First-principles data

Mn2RuPtAs2 [Pmn21, #31] was studied in r2SCAN, where its net spin moment equals 1.2 μB per atom.

Within r2SCAN, MgCo2O3 [P3m1] (at 16 GPa) is found to have a net spin moment of 1.0 μB per atom.

Zr5CrN6 [Pmmm, #47] (lattice parameters set to Zr5TiN6 values) was studied in optB88-vdW, where its net spin moment equals 0.2 μB per atom.

chromium(II) bromide [C2/m, #12] (under 1.5 GPa) was studied in PBEsol0 (remark: not the ground state), where its net spin moment equals 1.3 μB per atom.

NiCo2PtAl2 [P-4m2, #115] was studied in LDA, where its net spin moment equals 0.6 μB per atom.

Within PBEsol, ScCo6InN2 [P4/mmm, #123] (under biaxial strain of -2% in the (001) plane) is found to have a net spin moment of 0.5 μB per atom.

VSn4S9Se [P3m1, #156] (under biaxial strain of -1.2% in the (0001) plane) was studied in PBEsol, where its net spin moment equals 0.1 μB per atom.

Within PBE, CrMnPSb [P3m1, #156] (lattice parameters set to CrMnPAs values) is found to have a net spin moment of 0.9 μB per atom.

zinc chromite [Fd-3m, #227] was studied in PBE (remark: not the ground state), where its net spin moment equals 0.9 μB per atom.

Within PBE+U, EuTl3Sb2As [P63/mmc, #194] is found to have a net spin moment of 1.0 μB per atom.

Within LDA, BaFe2S4 [P6322, #182] (under uniaxial strain of +2% in the [11-20] direction) is found to have a net spin moment of 0.0 μB per atom.

EuSrO2 [P2/m, #10] (under uniaxial strain of +3.6% in the [001] direction) was studied in LDA, where its net spin moment equals 1.7 μB per atom.

Within LDA, FeCo2Pt [Fm-3m, #225] (lattice parameters set to FeCo2Ge values) is found to have a net spin moment of 1.4 μB per atom.

Within r2SCAN, Sr2TiCrO6 [P4/mmm, #123] is found to have a net spin moment of 0.2 μB per atom.

Within SCAN, MgCoAsCl [P3m1, #156] is found to have a net spin moment of 0.4 μB per atom.

MgVO2S [P4/mmm, #123] was studied in PBE, where its net spin moment equals 0.2 μB per atom.